Zr4W (I4/m), on the lattice of Ta4W; r²SCAN+SOC; calculated band gap 0.00 eV